Computed values

| formula | symmetry | method | ⟨dNN⟩ (Ru site, 10-fold coordination) [angstrom] |
|---|---|---|---|
| CoPtRu₆Si₈ | Pm | DFT-PBEsol | 2.626 |